First-principles data

Task: estimate the DFT-HSE06 result for the (10-10) surface of hR24-WB3 (7.5 Å thick film).
Answer: vacuum work function 5.6 eV

Q: What does DFT-PBEsol give for the (110) surface of tetragonal Mg3La4Ge in P4/mmm (5.6 Å thick film)?
A: The vacuum work function is 3.5 eV.

Q: What does DFT-HSE06 give for a (001)-cut slab of Ta2W3 (film thickness ~8 Å, {100}-oriented with respect to the parent cubic axes, Nb in place of the outermost W)?
A: The vacuum work function is 3.9 eV.

Q: What does DFT-r2SCAN give for the (10-10) surface of rhombohedral Cs5CuAs2 in R-3m (8.8 Å thick film)?
A: The vacuum work function is 1.4 eV.

Q: What does HSE12 give for the (10-10) surface of hexagonal Sc6PtTe2 in P-62m (6.7 Å thick film)?
A: The vacuum work function is 3.2 eV.

Task: estimate the MGGAC result for a (110) film of TaOsSb (about 13 Å thick (on the ordered crystal's own axes), with P for the outermost Sb).
Answer: vacuum work function 4.2 eV

Q: What does DFT-HSE06 give for the (10-10) surface of trigonal Li2NbF6 in P-31m (12.8 Å thick film)?
A: The vacuum work function is 3.1 eV.

Task: estimate the DFT-PBEsol result for the (001) surface of orthorhombic Sc6Ru5Sn in Immm (13.5 Å thick film).
Answer: vacuum work function 4.0 eV

Task: estimate the vdW-DF result for the (010) surface of In2Al in Fddd (7.2 Å film).
Answer: vacuum work function 3.9 eV

Task: estimate the DFT-HSE06 result for the (100) surface of orthorhombic ScTa2Ru in Immm (9.5 Å thick film).
Answer: vacuum work function 3.3 eV

Q: What does DFT-r2SCAN give for the (100) surface of tetragonal SrPdAgAs2 in P4/nmm (6.6 Å thick film)?
A: The vacuum work function is 4.2 eV.

Q: What does BEEF-vdW give for the (100) surface of orthorhombic HfMoGe in Pnma (10.4 Å thick film)?
A: The vacuum work function is 3.6 eV.

Experimentally, VSi2 (P6222) has a work function of 3.2 eV (298 K).
Q: What does DFT-PBEsol give for the (11-20) surface of C40 VSi2 in P6222 (7.5 Å thick film)?
A: The vacuum work function is 4.4 eV.

Q: What does DFT (LDA) give for a freestanding sheet of monoclinic ordered Hf0.5Ti0.5SSe in P2/m (1 layer thick)?
A: The vacuum work function is 5.8 eV.

Task: estimate the DFT-HSE06 result for a (100)-cut slab of La2Pd2Ge (about 11 Å thick, orientation given in the ordered crystal's axes, with yttrium in place of the outermost lanthanum).
Answer: vacuum work function 3.1 eV

Task: estimate the DFT-r2SCAN result for the (11-20) surface of YFeGe2 in R-3m (6.0 Å film) (remark: not the ground state; doubtful).
Answer: vacuum work function 3.9 eV

Q: What does r2SCAN+rVV10 give for the (101) surface of tetragonal NbNi4Al5 in P4/mmm (8.4 Å thick film)?
A: The vacuum work function is 4.5 eV.

Task: estimate the DFT-PBEsol result for the (11-20) surface of hexagonal IrRhZn4Si2 in P-6m2 (8.1 Å thick film) (remark: doubtful: the cells may differ in a second way, such as a distortion that only some of them made, so their differences needn't come from the stated change).
Answer: vacuum work function 4.9 eV

Task: estimate the DFT-HSE06 result for the (101) surface of tetragonal Hf5Te4 in I4/m (10.5 Å thick film).
Answer: vacuum work function 3.6 eV

Q: What does DFT (LDA) give for the (100) surface of tetragonal ThNiSi in I41md (8.1 Å thick film)?
A: The vacuum work function is 4.0 eV.

Task: estimate the DFT-HSE06 result for the (11-20) surface of WTiSiC3 in P3m1 (7.9 Å film).
Answer: vacuum work function 4.0 eV

Task: estimate the DFT (LDA) result for a (100)-cut slab of In2Te (approximately 9 Å thick) (remark: doubtful).
Answer: vacuum work function 4.3 eV

Task: estimate the DFT-HSE06 result for the (100) surface of orthorhombic Au2Ag in Pnma (8.7 Å thick film) (remark: doubtful: the k-mesh, or the interpolation on it, may be too coarse).
Answer: vacuum work function 4.5 eV

Q: What does DFT-r2SCAN give for the (110) surface of inverse Heusler Fe2CoSi (7.8 Å thick film)?
A: The vacuum work function is 4.8 eV.

Task: estimate the DFT-HSE06 result for the (100) surface of orthorhombic Rh2Sb in Pnma (11.4 Å thick film).
Answer: vacuum work function 4.5 eV

Task: estimate the DFT (LDA) result for the (110) surface of ScIrCoGa in F-43m (10.7 Å film) (remark: doubtful).
Answer: vacuum work function 4.2 eV

Q: What does DFT-PBEsol give for the (010) surface of orthorhombic Mg2Au3Cu in Cmmm (6.7 Å thick film)?
A: The vacuum work function is 4.4 eV.

Task: estimate the v2-sregTM result for the (11-20) surface of hexagonal YPtP in P-6m2 (6.1 Å thick film).
Answer: vacuum work function 4.1 eV

Q: What does MS-PBEl give for the (11-20) surface of RuCo2PtAl4 in R-3m (4.1 Å film) (remark: doubtful)?
A: The vacuum work function is 4.6 eV.

Q: What does DFT-r2SCAN give for the (100) surface of CoPd3 in I4/mmm (5.7 Å film)?
A: The vacuum work function is 4.8 eV.

Q: What does rev-vdW-DF2 give for a freestanding sheet of rhombohedral InSb2Te4 in R-3m (1 layer thick)?
A: The vacuum work function is 4.8 eV.

Task: estimate the DFT-HSE06 result for the (11-20) surface of rhombohedral RuNiCu2 in R3m (5.1 Å thick film) (remark: doubtful: the cells may be in different spin or electronic states, so their differences needn't come from the stated change).
Answer: vacuum work function 4.3 eV